First-principles data

gaseous BiH, name: bismuth monohydride | ωB97M-V//ωB97X-D3(BJ) | Bi 6p contribution to the orbital from which the electron is removed in vertical ionisation 99 % | r_rms of the orbital vacated on vertical ionisation 1.7 Å
gaseous Bi(OMe), name: methoxobismuth | ωB97M-V//ωB97X-D3(BJ) | Bi 6p contribution to the orbital from which the electron is removed in vertical ionisation 85 % | O 2p contribution to the orbital from which the electron is removed in vertical ionisation 12 % | r_rms of the orbital vacated on vertical ionisation 1.8 Å